Simulation summary

a photodiode's simulation (drift-diffusion from r2SCAN+rVV10 and HSE06, with an input set by hand) gives AsAuS [Pca2_1, #29] (wavelength: 630, thickness: 600, diameter: 10, bias: 0.5, gap: HSE06, bands: semilocal, shift: 0.85) (remark: with an input set by hand) a photodetector bandwidth of 26.27 GHz, a quantum efficiency under 630 nm illumination of 53 %, a bandwidth × quantum efficiency of 14.01 GHz and a saturation current density J_sat of 8307.3 A/cm².
r2SCAN meta-GGA gives NaSc3Se4 [P6_3/mmc, #194] a bulk modulus B of 62 GPa.
r2SCAN, with independent particles gives Hf3NP [Cmcm, #63] a film extinction coefficient at 365 nm of 2.21 and a film n at 365 nm of 2.26.
r2SCAN meta-GGA gives CSc3Si [P4/mbm, #127] a V/N of 17.3 A^3/atom.
r2SCAN meta-GGA gives the La6MoO12 (0001) surface [R-3, #148] a specific surface energy of 0.68 J/m^2.
r2SCAN meta-GGA predicts that potassium metathioborate [R-3c, #167] has a bulk modulus B of 18 GPa.
DFT (PBEsol) predicts that D019 Fe3Ga [P63/mmc] has an average current spin polarisation with electron–phonon scattering alone of 45 %, a highest spin polarisation of the phonon-limited conductivity along any direction of 48 %, a magnitude of the mean phonon-limited current spin polarization of 45 % and a phonon-limited electrical resistivity at 300 K in the lowest-resistivity direction of 28.10 micro-ohm cm.
r2SCAN meta-GGA gives manganese mononitride [F-43m, #216] a shear modulus of 38 GPa and an E of 107 GPa.
r2SCAN, with HSE06's ε∞ predicts that Cd2MnO6Sn [R3, #146] has a low-frequency dielectric constant of 13.8.
r2SCAN meta-GGA gives Ga2O6Sr3 [Cmce, #64] a ΔE_f of -2.54 eV per atom.
r2SCAN, from the optical spectrum gives CuTe4V2 [C2/m, #12] a plasma frequency of the Drude term of 2.68 eV.
r2SCAN+U predicts that chromium niobate [I4_1md, #109] has a largest site-resolved magnetic moment of 2.41 Bohr magnetons, a saturation magnetization of 0.00 T and a FM stabilisation energy against the most favourable competing order of -1 meV per magnetic atom.